Computed values

| formula | space group | case | method | volume [Å³ per atom] |
|---|---|---|---|---|
| rhombohedral CuGaSTe | #160 | uniaxial [0001] strain of -2% | DFT-PBEsol | 22.0 |